DFT results

Formula & Theory & Remark & lg(k$_{upper}$ / s⁻¹) at 300 °C, 100 Pa of N$_2$ \\
\hline
gas-phase reaction RuCl4 → RuCl3 + Cl & a collision-limit estimate on CCSD(T)//PBE0-D3(BJ) with Lindemann falloff & not checked against measurements; a ground state's spin is unsure; the program warned about an electronic state; the products need a change of spin & -7.3 \\